The (010) surface of CoFe (Cmme) (7.9 Å film) was studied in WC, where its work function equals 4.7 eV.
hexagonal tungsten disilicide (0001) (P6222, #180) (11.1 Å film) was studied in PW91, where its work function equals 4.4 eV. In experiments on WSi2 (I4/mmm), the work function is 4.62 eV.
Within RPBE, the (11-20) surface of NiZnGaBi (P3m1) (4.1 Å film) is found to have a work function of 4.0 eV.
Within PBE, CoNiSi2 (110) (Pmm2, #25) (4.4 Å film) is found to have a work function of 4.9 eV.
The (110) surface of Li2PdAl (F-43m) (10.8 Å film) was studied in r²SCAN, where its work function equals 3.8 eV.
IrSSb (100) (Pmn21, #31) (9.6 Å film) was studied in SCAN, where its work function equals 5.1 eV.
Within WC, a freestanding sheet of ordered TaMo0.5W0.5S4 is found to have a work function of 5.9 eV.
AlCu (10-10) (R-3m, #166) (6.3 Å film) was studied in PBE+rVV10L, where its work function equals 4.3 eV.
The (10-10) surface of TaMoN2 (P-3m1) (7.5 Å film) was studied in PBE, where its work function equals 4.4 eV.
Within PBE, MnP-type palladium monogermanide (010) (5.3 Å film) is found to have a work function of 4.3 eV.
A freestanding sheet of tantalum(IV) sulfide (TaS2) was studied in LDA, where its work function equals 5.4 eV.
Within LDA, a (11-20) slab of cobalt aluminide (CoAl) (P-6m2, #187) (5.4 Å film) is found to have a work function of 4.2 eV.